r²SCAN run on PdSn₄ intermetallic (Ccce) finished: plasma energy ħω_p = 4.53 eV, RMS Fermi velocity = 7.84 ×10⁵ m/s, bulk resistivity × electron mean free path = 19.8 ×10⁻¹⁶ Ω m², ω_p,min = 4.25 eV, largest intraband plasma frequency = 4.75 eV, ρλ along the most favorable axis = 18.8 ×10⁻¹⁶ Ω m²
r²SCAN run on nickel palladium silicide NiPd₃Si₄ (P2₁/m) finished: plasma energy ħω_p = 5.00 eV, RMS Fermi velocity = 7.18 ×10⁵ m/s, bulk resistivity × electron mean free path = 14.6 ×10⁻¹⁶ Ω m², ω_p,min = 4.31 eV, largest intraband plasma frequency = 5.53 eV, ρλ along the most favorable axis = 11.6 ×10⁻¹⁶ Ω m²
r²SCAN run on IrPdPt6 (P4/mmm) finished: plasma energy ħω_p = 6.28 eV, RMS Fermi velocity = 4.05 ×10⁵ m/s, bulk resistivity × electron mean free path = 5.84 ×10⁻¹⁶ Ω m², ω_p,min = 5.33 eV, largest intraband plasma frequency = 6.70 eV, ρλ along the most favorable axis = 5.30 ×10⁻¹⁶ Ω m²
r²SCAN run on Ce3Cu4Ge4 (Immm) finished: plasma energy ħω_p = 1.63 eV, RMS Fermi velocity = 1.69 ×10⁵ m/s, bulk resistivity × electron mean free path = 40.5 ×10⁻¹⁶ Ω m², ω_p,min = 1.20 eV, largest intraband plasma frequency = 1.98 eV, ρλ along the most favorable axis = 31.6 ×10⁻¹⁶ Ω m²
r²SCAN run on Ca₃AgAu₂ intermetallic (Cmmm) finished: plasma energy ħω_p = 6.24 eV, RMS Fermi velocity = 7.09 ×10⁵ m/s, bulk resistivity × electron mean free path = 9.86 ×10⁻¹⁶ Ω m², ω_p,min = 6.04 eV, largest intraband plasma frequency = 6.46 eV, ρλ along the most favorable axis = 9.47 ×10⁻¹⁶ Ω m²
r²SCAN run on Pd₈SbTe₂ (C2/m) finished: plasma energy ħω_p = 3.41 eV, RMS Fermi velocity = 4.44 ×10⁵ m/s, bulk resistivity × electron mean free path = 20.0 ×10⁻¹⁶ Ω m², ω_p,min = 2.85 eV, largest intraband plasma frequency = 3.68 eV, ρλ along the most favorable axis = 16.4 ×10⁻¹⁶ Ω m²
r²SCAN run on lanthanum technetium germanide LaTc₄Ge₂ (Cmmm) finished: plasma energy ħω_p = 2.84 eV, RMS Fermi velocity = 3.17 ×10⁵ m/s, bulk resistivity × electron mean free path = 22.1 ×10⁻¹⁶ Ω m², ω_p,min = 1.31 eV, largest intraband plasma frequency = 3.45 eV, ρλ along the most favorable axis = 16.2 ×10⁻¹⁶ Ω m²
r²SCAN run on Y₆Si₂AsS₃ (C2/m) finished: plasma energy ħω_p = 3.27 eV, RMS Fermi velocity = 7.29 ×10⁵ m/s, bulk resistivity × electron mean free path = 33.9 ×10⁻¹⁶ Ω m², ω_p,min = 3.10 eV, largest intraband plasma frequency = 3.40 eV, ρλ along the most favorable axis = 30.5 ×10⁻¹⁶ Ω m²
r²SCAN run on Fe3Ge4 (C2/m) finished: plasma energy ħω_p = 2.55 eV, RMS Fermi velocity = 3.23 ×10⁵ m/s, bulk resistivity × electron mean free path = 26.7 ×10⁻¹⁶ Ω m², ω_p,min = 1.61 eV, largest intraband plasma frequency = 3.35 eV, ρλ along the most favorable axis = 16.6 ×10⁻¹⁶ Ω m²
r²SCAN run on Sc₂PtIn intermetallic (P4/mmm) finished: plasma energy ħω_p = 4.64 eV, RMS Fermi velocity = 4.75 ×10⁵ m/s, bulk resistivity × electron mean free path = 12.4 ×10⁻¹⁶ Ω m², ω_p,min = 4.35 eV, largest intraband plasma frequency = 4.79 eV, ρλ along the most favorable axis = 12.1 ×10⁻¹⁶ Ω m²
r²SCAN run on ZrIrZn11 (C2/m) finished: plasma energy ħω_p = 4.03 eV, RMS Fermi velocity = 5.54 ×10⁵ m/s, bulk resistivity × electron mean free path = 17.9 ×10⁻¹⁶ Ω m², ω_p,min = 3.72 eV, largest intraband plasma frequency = 4.21 eV, ρλ along the most favorable axis = 16.1 ×10⁻¹⁶ Ω m²
r²SCAN+rVV10 run on Ag2CuSiTe4 (I-4) finished: plasma energy ħω_p = 2.57 eV, RMS Fermi velocity = 2.96 ×10⁵ m/s, bulk resistivity × electron mean free path = 25.6 ×10⁻¹⁶ Ω m², ω_p,min = 2.52 eV, largest intraband plasma frequency = 2.60 eV, ρλ along the most favorable axis = 24.1 ×10⁻¹⁶ Ω m²
r²SCAN run on copper manganese niobium sulfide CuMnNbS₄ (Imma) finished: plasma energy ħω_p = 2.39 eV, RMS Fermi velocity = 3.36 ×10⁵ m/s, bulk resistivity × electron mean free path = 30.3 ×10⁻¹⁶ Ω m², ω_p,min = 2.07 eV, largest intraband plasma frequency = 2.73 eV, ρλ along the most favorable axis = 23.6 ×10⁻¹⁶ Ω m²
r²SCAN run on In₇Ga intermetallic (Fm3̄m) finished: plasma energy ħω_p = 9.85 eV, RMS Fermi velocity = 14.8 ×10⁵ m/s, bulk resistivity × electron mean free path = 7.91 ×10⁻¹⁶ Ω m²
r²SCAN+rVV10 run on BaIr intermetallic (P6₃/mmc) finished: plasma energy ħω_p = 2.83 eV, RMS Fermi velocity = 4.11 ×10⁵ m/s, bulk resistivity × electron mean free path = 28.4 ×10⁻¹⁶ Ω m², ω_p,min = 1.49 eV, largest intraband plasma frequency = 3.30 eV, ρλ along the most favorable axis = 20.3 ×10⁻¹⁶ Ω m²
r²SCAN run on Ta₃Nb₂ intermetallic (I4/mmm) finished: plasma energy ħω_p = 8.32 eV, RMS Fermi velocity = 6.08 ×10⁵ m/s, bulk resistivity × electron mean free path = 4.51 ×10⁻¹⁶ Ω m², ω_p,min = 7.84 eV, largest intraband plasma frequency = 8.55 eV, ρλ along the most favorable axis = 4.25 ×10⁻¹⁶ Ω m²
r²SCAN+rVV10 run on La₅Sn₂NTe (P4/mmm) finished: plasma energy ħω_p = 2.15 eV, RMS Fermi velocity = 2.55 ×10⁵ m/s, bulk resistivity × electron mean free path = 28.9 ×10⁻¹⁶ Ω m², ω_p,min = 1.55 eV, largest intraband plasma frequency = 2.40 eV, ρλ along the most favorable axis = 24.1 ×10⁻¹⁶ Ω m²
r²SCAN run on La₃InSn₆ intermetallic (Cmmm) finished: plasma energy ħω_p = 3.81 eV, RMS Fermi velocity = 5.63 ×10⁵ m/s, bulk resistivity × electron mean free path = 21.4 ×10⁻¹⁶ Ω m², ω_p,min = 2.98 eV, largest intraband plasma frequency = 4.28 eV, ρλ along the most favorable axis = 17.7 ×10⁻¹⁶ Ω m²
r²SCAN run on silver tantalum sulfide AgTa₃S₆ (P6₃/mcm) finished: plasma energy ħω_p = 2.70 eV, RMS Fermi velocity = 3.52 ×10⁵ m/s, bulk resistivity × electron mean free path = 24.0 ×10⁻¹⁶ Ω m², ω_p,min = 0.86 eV, largest intraband plasma frequency = 3.26 eV, ρλ along the most favorable axis = 16.6 ×10⁻¹⁶ Ω m²
r²SCAN run on Y₂AgAl intermetallic (P4/mmm) finished: plasma energy ħω_p = 3.72 eV, RMS Fermi velocity = 4.84 ×10⁵ m/s, bulk resistivity × electron mean free path = 18.3 ×10⁻¹⁶ Ω m², ω_p,min = 3.60 eV, largest intraband plasma frequency = 3.96 eV, ρλ along the most favorable axis = 15.2 ×10⁻¹⁶ Ω m²
r²SCAN run on Ti2CuZn3 (Pmm2) finished: plasma energy ħω_p = 2.90 eV, RMS Fermi velocity = 3.32 ×10⁵ m/s, bulk resistivity × electron mean free path = 20.7 ×10⁻¹⁶ Ω m², ω_p,min = 1.52 eV, largest intraband plasma frequency = 4.46 eV, ρλ along the most favorable axis = 9.48 ×10⁻¹⁶ Ω m²
r²SCAN run on strontium palladium antimonide SrPd₂Sb₂ (P4/nmm) finished: plasma energy ħω_p = 3.91 eV, RMS Fermi velocity = 5.65 ×10⁵ m/s, bulk resistivity × electron mean free path = 19.8 ×10⁻¹⁶ Ω m², ω_p,min = 2.47 eV, largest intraband plasma frequency = 4.46 eV, ρλ along the most favorable axis = 15.5 ×10⁻¹⁶ Ω m²
r²SCAN run on FeCo₅Al₆ intermetallic (Cmmm) finished: plasma energy ħω_p = 3.89 eV, RMS Fermi velocity = 6.04 ×10⁵ m/s, bulk resistivity × electron mean free path = 21.2 ×10⁻¹⁶ Ω m², ω_p,min = 3.85 eV, largest intraband plasma frequency = 3.92 eV, ρλ along the most favorable axis = 20.4 ×10⁻¹⁶ Ω m²
r²SCAN run on ScMnPt2 (I4/mmm) finished: plasma energy ħω_p = 5.16 eV, RMS Fermi velocity = 7.33 ×10⁵ m/s, bulk resistivity × electron mean free path = 14.4 ×10⁻¹⁶ Ω m², ω_p,min = 3.71 eV, largest intraband plasma frequency = 7.23 eV, ρλ along the most favorable axis = 7.03 ×10⁻¹⁶ Ω m²